DFT results

We ran ωB97M-V//ωB97X-D3(BJ) on gaseous MgH(NiPr2) (name: (diisopropylamido)hydridomagnesium) (remark: the ion is at best metastable) and found that its Mg 3s share of the extra electron's orbital in the relaxed anion is 41 %, its H 1s share of the extra electron's orbital in the relaxed anion is 14 %, its share of the extra electron's orbital in the relaxed anion that lies outside the free atoms' occupied shells is 38 % and its root-mean-square radius of the extra electron's orbital in the relaxed anion is 2.7 Å.